At the ωB97M-V/SMD//B3LYP-D4 with no outer waters level, [Ru(NO₃)(OH)(H₂O)₄] in water (octahedral, singlet, ligand bound by 1 O; ligand, in any protonation state: nitrate) shows a Wiberg bond order between ruthenium and the coordinating oxygen of the ligand of 0.28, a Ru–OH Wiberg bond index of 0.44, a minimum Ru–water Wiberg bond order of 0.27 and a maximum Ru–OH₂ Wiberg bond index of 0.29.